ordered GaTe0.5Se0.5, 2D slab, uniaxially strained in-plane by +2%, normal to a shortest lattice vector by PBEsol (remark: without LO-TO splitting) -> top zone-centre optical mode 294 cm^-1